formula & space group & theory & remark & mean electron effective mass [m_e] \\
\hline
orthorhombic TiScNO$_{2}$ & I2$_{1}$2$_{1}$2$_{1}$ & GGA-PBEsol & - & 0.66 \\
tetragonal RbN$_{3}$ & P4/mmm & GGA-PBEsol & - & 0.62 \\
rhombohedral YAgTe$_{2}$ & R3m & GGA-PBEsol & doubtful & 0.87 \\
Al3GaP2Bi2 & C2 & r²SCAN & doubtful & 0.41 \\
orthorhombic ordered Cs$_{0.5}$Rb$_{0.5}$Li$_{2}$As$_{0.5}$P$_{0.5}$ & Pmm2 & GGA-PBEsol & - & 0.24 \\
monoclinic ordered Na$_{0.5}$Li$_{0.5}$AuF$_{4}$ & C2/m & GGA-PBEsol & doubtful & 1.32 \\
HgMg3S2Te2 & P3m1 & GGA-PBEsol & - & 0.12 \\
orthorhombic Zn$_{4}$CaSe$_{4}$Te & Imm2 & GGA-PBEsol & - & 0.12 \\